Simulation summary

We ran HSE06 hybrid DFT on a two-dimensional structure of zinc bromide and found that its ionization energy is 7.8 eV.

When the (110) facet of Sr2MgBi2 (Cmc2_1) (14.1 Å film) is calculated with DFT (PBEsol), the ionization energy is 3.0 eV.

We ran HSE12 on the (10-11) surface of Ca2PbBr6 (P-31m) (9.0 Å film) and found that its ionization energy is 7.8 eV.

We ran SCAN on the (010) facet of Sr2CaP4 (Fdd2) (12.8 Å film) and found that its ionization energy is 3.4 eV.

We ran HSE06 hybrid DFT on the (11-20) facet of MgSn4Te5 (R-3m) (4.4 Å film) and found that its ionization energy is 5.3 eV.

When a two-dimensional structure of TiSnPtS6 (R3) (2 layers) is calculated with HSEsol (remark: doubtful: the cells may differ in a second way, such as a distortion that only some of them made, so their differences needn't come from the stated change), the ionization energy is 7.1 eV.

When a (110) film of RbScO2 (about 10 Å thick (on the ordered crystal's own axes)) is calculated with DFT-LDA, the ionization energy is 4.6 eV.

When the (110) surface of BaCaZnAs2 (Cmc21) (12.5 Å film) is calculated with HSE06 hybrid DFT, the ionization energy is 3.1 eV.

We ran r2SCAN+rVV10 on the (010) facet of Ge2Sb2SeTe4 (Cm) (5.9 Å film) and found that its ionization energy is 4.8 eV.

We ran vdW-DF-cx on the (010) facet of strontium zirconium selenide (Pnma) (3.9 Å film) and found that its ionization energy is 6.0 eV.

We ran DFT-LDA on the (110) facet of Ga2AsBi (I-42d) (19.1 Å film) and found that its ionization energy is 4.6 eV.

We ran sX-LDA on a (101) film of BaCaAsF (about 8 Å thick (on the ordered crystal's own axes), with Cd for the outermost Ca) and found that its ionization energy is 4.4 eV.

We ran DFT-LDA on a two-dimensional structure of MgMn2O8 (P-3m1) (1 layer) and found that its ionization energy is 8.6 eV.

We ran DFT-LDA on the (11-20) surface of CdHg3Se2Te2 (R3m) (8.9 Å film) and found that its ionization energy is 5.3 eV.

When the (010) surface of SiGe (Cm) (7.9 Å film, hydrogen-capped) is calculated with rev-vdW-DF2, the ionization energy is 4.7 eV.

We ran r2SCAN meta-GGA on the (010) facet of InAl3P3As (Cm) (4.0 Å film) and found that its ionization energy is 6.1 eV.